DFT results

At the rev-vdW-DF2 level, the band of the Si-N stretch of NH2 bonded to Si (one mode per cell) at the reacting site before the step N-H* + SiMe3(NMe2) → N-SiMe3* + HNMe2 on α-cristobalite SiO2(101) surface with 4.9 NH2/nm² (simulation cell of 1.6 nm²) (remark: such values missed their lab check in r2SCAN+rVV10; one of several forms of this termination) shows a harmonic wavenumber of 860 cm-1.